Ti5Pb [Cmmm] / PBEsol / minimum optical phonon frequency ω$_{min}$ at the Γ point (imaginary modes negative): 111.0 cm^-1